Simulation summary

cubic tantalum metal (space group Im-3m, cubic), B at a vacancy trap site, exposed to B2H6 and H2 at 1 bar each, equilibrium vacancy population, compound formation suppressed
functional: r²SCAN+rVV10 on rescaled r²SCAN geometries
remark: not checked against measurements
log10 of the boron solubility (atoms per host atom) at 100 °C: -15.4
log10 of the boron solubility (atoms per host atom) at 400 °C: -5.4

cubic cobalt disilicide (space group Fm-3m, cubic), interstitial boron (B(i)), B kicks out one Co and occupies its site, B2H6 and H2 partial pressures of 1 bar each, neglecting compound formation
functional: PBEsol on rescaled r²SCAN geometries
remark: not checked against measurements; the lowest interstitial has a host atom off its site, which may take a high barrier to reach; in the undisturbed crystal it would dissolve less, bind to vacancies much more strongly and perhaps move faster; beyond the dilute limit, so only a formal value
log10 of the boron solubility (atoms per host atom) at 100 °C: -1.4
log10 of the boron solubility (atoms per host atom) at 400 °C: 1.9
log10 of the boron solubility (atoms per host atom) at 800 °C: 3.5

hexagonal zirconium (space group P6_3/mmc, hexagonal), B at a vacancy trap site, exposed to B2H6 and H2 at 1 bar each, equilibrium vacancy population, compound formation suppressed
functional: r²SCAN+rVV10 on rescaled r²SCAN geometries
remark: not checked against measurements; a site further from the vacancy may bind it more; beyond the dilute limit, so only a formal value
log10 of the boron solubility (atoms per host atom) at 800 °C: -1.6